antiparallel SnSe$_{2}$ homobilayer with an interlayer registry midway between AbC AcB and AbC BaC, under a normal load of 2 GPa, stacking sequence read from the bottom, uppercase = anion / optB86b-vdW (remark: not checked against measurements; sensitive to the choice of valence shells) / energy (enthalpy) relative to AbC AcB stacking 49.23 meV per unit cell / interlayer spacing between the facing atomic planes 2.758 Å